Crystal; System; Method; Remark; Adsorption energy before reaction (negative if bound) [eV]; E(separated products) − E(separated reactants) [eV]; Product-complex energy relative to the separated reactants (products adsorbed, not yet desorbed) [eV]; Desorption energy E_des (gaseous product) [eV]
H-covered Si(001)-2×1, strained by +3.0% in its plane; "reaction Si2H6(g) + H* → SiH3* + SiH4(g) (exchange with a surface group; the molecule's Si atom gives one of its own H atoms to the leaving group, and takes the surface's) at a surface Si atom, 2.51 nm² cell"; r2SCAN+rVV10; not checked against measurements; -0.37; -0.29; -0.51; 0.22